At the DFT-r2SCAN level, TaNb3B2C2 [Cm] (remark: doubtful: the cell and its end members may not have kept one structure) shows a mixing enthalpy with respect to Cm TaNb3B4 and Cm TaNb3C4 of 402.6 meV per atom.
At the DFT-r2SCAN level, TaNb3BC3 [Cm, no. 8] (remark: doubtful: the cell and its end members may not have kept one structure) shows a mixing enthalpy with respect to Cm TaNb3B4 and Cm TaNb3C4 of 514.9 meV per atom.